Calculated properties

monoclinic diarsenic tritelluride, zirconium-for-arsenic substitution, lattice site 4i, frac. coords [0.29, 0, 0.86] | DD-RSH-CAM | (+/0) thermodynamic transition level above the valence band edge 0.63 eV | (+/0) thermodynamic transition level below the conduction band edge 0.00 eV
Be2TeSe (I-42d), N on Se's site | r²SCAN with HSE06 band edges | (0/−) thermodynamic transition level above the valence band edge 0.10 eV | (0/−) thermodynamic transition level below the conduction band edge 2.86 eV
Na4CdU3N8 (R-3m), In on Cd's site | HSE06 (remark: further charges may be stable) | (+/0) thermodynamic transition level above the valence band edge 1.29 eV | (+/0) thermodynamic transition level below the conduction band edge 0.99 eV
SnCd₂GeP₄ (I-4), carbon-for-phosphorus substitution | r²SCAN with HSE06 band edges | (0/−) thermodynamic transition level above the valence band edge 0.03 eV | (0/−) thermodynamic transition level below the conduction band edge 1.37 eV
beta-Ga2O3 (C2/m), Al on Ga's site next to N on O's site | HSE06 (remark: Al_Ga–N_O(+4) has rearranged away from the named sites; Al_Ga–N_O(+3) has rearranged away from the named sites; the host may rearrange around Al_Ga–N_O(+4)) | (4+/3+) thermodynamic transition level above the valence band edge 1.00 eV | (4+/3+) thermodynamic transition level below the conduction band edge 3.19 eV
ZrHf₃O₈ (P1), zirconium vacancy | r²SCAN with HSE06 band edges | (2−/3−) thermodynamic transition level above the valence band edge 1.73 eV | (2−/3−) thermodynamic transition level below the conduction band edge 4.05 eV | (3−/4−) thermodynamic transition level above the valence band edge 1.86 eV | (3−/4−) thermodynamic transition level below the conduction band edge 3.92 eV
NaKS (Pnma), sulfur vacancy | HSE06 (remark: further charges may be stable) | (2+/+) thermodynamic transition level above the valence band edge 1.40 eV | (2+/+) thermodynamic transition level below the conduction band edge 2.21 eV | (+/0) thermodynamic transition level above the valence band edge 2.58 eV | (+/0) thermodynamic transition level below the conduction band edge 1.04 eV
Nb₃Sc₁₁O₂₄ (P1), zirconium-for-scandium substitution, Wyck. 1a, frac. coords. 0.18 0.36 0.88 | HSE06 | (+/0) thermodynamic transition level above the valence band edge 3.85 eV | (+/0) thermodynamic transition level below the conduction band edge 0.94 eV
yttrium cyanamide (R-3c), nitrogen vacancy | HSE06 | (2−/3−) thermodynamic transition level above the valence band edge 5.20 eV | (2−/3−) thermodynamic transition level below the conduction band edge 0.03 eV
B4 zinc monoxide, vacancy-vacancy pair (V_Zn–V_Zn) | PBE0 (remark: the host may rearrange around v_Zn–v_Zn(-1)) | (−/3−) thermodynamic transition level above the valence band edge 2.02 eV
barium tetragermanate-type BaSi₄O₉ (P321), carbon-for-oxygen substitution, Wyckoff position 6g (0.26, 0.74, 0.68) | HSE06 | (2+/+) thermodynamic transition level above the valence band edge 2.38 eV | (2+/+) thermodynamic transition level below the conduction band edge 4.07 eV | (−/2−) thermodynamic transition level above the valence band edge 4.66 eV | (−/2−) thermodynamic transition level below the conduction band edge 1.80 eV
4H-carborundum (P6₃mc), vacancy-vacancy pair (V_C–V_C) | r2SCAN | (4+/3+) thermodynamic transition level above the valence band edge -0.08 eV | (3+/2+) thermodynamic transition level above the valence band edge 0.11 eV | (2+/+) thermodynamic transition level above the valence band edge 0.84 eV | (+/0) thermodynamic transition level above the valence band edge 1.29 eV | (0/−) thermodynamic transition level above the valence band edge 1.93 eV | (−/2−) thermodynamic transition level above the valence band edge 2.41 eV
GaZnAgS₃ (Cm), chromium-for-zinc substitution | r²SCAN with HSE06 band edges | (+/0) thermodynamic transition level above the valence band edge 0.56 eV | (+/0) thermodynamic transition level below the conduction band edge 1.37 eV | (0/−) thermodynamic transition level above the valence band edge 1.75 eV | (0/−) thermodynamic transition level below the conduction band edge 0.19 eV
CuBSeS (Cc), nitrogen-for-selenium substitution | HSE06 | (0/−) thermodynamic transition level above the valence band edge 0.07 eV | (0/−) thermodynamic transition level below the conduction band edge 2.31 eV
Be₂RbP₃O₁₀ (C2/c), gallium-for-beryllium substitution | HSE06 | (+/−) thermodynamic transition level above the valence band edge 5.19 eV | (+/−) thermodynamic transition level below the conduction band edge 2.41 eV
InCa₃P₃ (Pnma), indium interstitial | HSE06 | (3+/2+) thermodynamic transition level above the valence band edge 1.08 eV | (3+/2+) thermodynamic transition level below the conduction band edge 0.60 eV | (2+/+) thermodynamic transition level above the valence band edge 1.09 eV | (2+/+) thermodynamic transition level below the conduction band edge 0.59 eV | (2−/3−) thermodynamic transition level above the valence band edge 1.54 eV | (2−/3−) thermodynamic transition level below the conduction band edge 0.14 eV
CdCuAgSiS₄ (I-4), copper vacancy | HSE06 | (0/−) thermodynamic transition level above the valence band edge 0.15 eV | (0/−) thermodynamic transition level below the conduction band edge 1.97 eV
Cd3ZnO4 (Pmn21), Li on Zn's site | HSE06 | (+/−) thermodynamic transition level above the valence band edge 0.30 eV | (+/−) thermodynamic transition level below the conduction band edge 1.00 eV
TaTlS₃ (Pnma), sulfur vacancy, direct coordinates 0.25 0.25 0.79, Wyckoff symbol 4c | DD-RSH-CAM (remark: further charges may be stable) | (2+/+) thermodynamic transition level above the valence band edge 1.14 eV | (2+/+) thermodynamic transition level below the conduction band edge 0.02 eV | (+/0) thermodynamic transition level above the valence band edge 1.16 eV | (+/0) thermodynamic transition level below the conduction band edge 0.00 eV
PtGeSe (Pca2₁), bromine-for-selenium substitution | r²SCAN with HSE06 band edges (remark: further charges may be stable) | (+/0) thermodynamic transition level above the valence band edge 0.85 eV | (+/0) thermodynamic transition level below the conduction band edge 0.01 eV
InGa7O12 (P-1), Ga vacancy, site 2i at 0.16 0.67 0.05 | r²SCAN with HSE06 band edges | (3+/2+) thermodynamic transition level above the valence band edge 0.88 eV | (3+/2+) thermodynamic transition level below the conduction band edge 3.06 eV | (2+/+) thermodynamic transition level above the valence band edge 1.29 eV | (2+/+) thermodynamic transition level below the conduction band edge 2.65 eV | (+/0) thermodynamic transition level above the valence band edge 1.51 eV | (+/0) thermodynamic transition level below the conduction band edge 2.43 eV
Mg₂BO₃F (Pnma), magnesium vacancy, direct coordinates 0.13 0.25 0.57, Wyckoff symbol 4c | r²SCAN with HSE06 band edges (remark: further charges may be stable) | (−/2−) thermodynamic transition level above the valence band edge 2.82 eV | (−/2−) thermodynamic transition level below the conduction band edge 3.72 eV
SnCdAg₂Se₃S (Cm), silver vacancy | HSE06 | (0/−) thermodynamic transition level above the valence band edge 0.05 eV | (0/−) thermodynamic transition level below the conduction band edge 0.77 eV
Zn₂GeSiN₄ (P2₁), aluminum-for-zinc substitution, Wyck. 2a, frac. coords. 0.41 0.5 0.88 | r²SCAN with HSE06 band edges | (+/0) thermodynamic transition level above the valence band edge 4.12 eV | (+/0) thermodynamic transition level below the conduction band edge 0.04 eV